Crystal	Symmetry	Method	Mean density of states in a window of roughly ±0.4 eV centred on EF [states/eV per atom]
tetragonal YScP	I4/mmm	DFT-HSE06	0.747